First-principles data

1. AlClBrI (space group P2<sub>1</sub>/m): r2SCAN+D3(BJ) (remark: doubtful) hole mass (harmonic mean over directions) 3.835 m_e
2. In<sub>2</sub>Se (space group C2/m), with the lattice vectors of In<sub>2</sub>Te: PET-OMat-S (machine-learned potential) (remark: doubtful: it relaxed to a cell whose proportions differ from the given one's by over 8%) lowest optical phonon at the zone centre (negative if imaginary) 22.66 cm⁻¹
3. Y<sub>3</sub>CuO<sub>6</sub> (space group P2/m): MS-PBEl formation energy -2.8 eV/atom
4. CsErS<sub>2</sub> (space group R-3m), -1.2% (0001) biaxial strain: DFT (PBEsol) (remark: without LO-TO splitting) highest zone-center phonon 265 cm-1
5. ordered MgSe₀.₁₂₅S₀.₁₂₅Te₀.₇₅ (space group Pm): DFT (PBEsol) calculated band gap 2.3 eV
6. Sn<sub>3</sub>Si<sub>2</sub> (space group Imm2): DFT (r2SCAN) lowest optical phonon at the zone centre (negative if imaginary) 39.66 cm⁻¹
7. ZnIn2 (space group I4/mcm): WC density of states within about 0.2 eV of the Fermi level 0.366 states/eV per atom
8. MgHfIr<sub>2</sub> (space group Fm-3m): DFT (PBEsol) volume 16 Å³/atom
9. Y<sub>3</sub>RhGa<sub>3</sub>Si<sub>2</sub> (space group P-62m): DFT (PBEsol) resistivity at 300 K 33 μΩ cm
10. NaLaTe2 (space group R-3m): DSH calculated smallest direct gap 3.170 eV
11. Sc<sub>2</sub>HfTe<sub>4</sub> (space group Cmmm), -1% (001) biaxial strain: DFT (r2SCAN) (remark: without LO-TO splitting) highest zone-center phonon 240 cm-1
12. Hf<sub>3</sub>NiN (space group Cmcm): hybrid DFT (HSE06) lowest optical phonon at the zone centre (negative if imaginary) 82.07 cm⁻¹